Compound  Case  Method  V-N distance [Å]  Shortest V-H distance (center to ligand) [Å]  Longest V-H distance (center to ligand) [Å]  Smallest H-V-H angle [degrees]  Largest H-V-H angle [degrees]  Smallest H-V-N angle [degrees]
gaseous V(NtBu)H3⁻  doublet, anion of: (tert-butylimido)trihydridovanadium  ωB97X-D3(BJ)  1.648  1.680  1.752  103  119  97